DD-PBE0 on HSE06 geometries predicts that interstitial Ir in 4H-SiC in P63mc (4H polytype, charge +2, spin 1/2, about Cs symmetry, nucleus: Ir with 6 C at 2.17 to 2.36 Å and 5 Si at 2.18 to 2.63 Å, part of the defect and with the most spin) (remark: transition-metal guests' couplings missed their lab check; this charge is never the stable one; sensitive to the k-mesh; much of the isotropic part may be the PAW potential's error; the PAW potential made test molecules' isotropic parts too large; the orbital term is left out, and may be large; the isotropic part lacks core polarization) has an isotropic hyperfine constant a$_{iso}$ of iridium-193 of -37.4 MHz.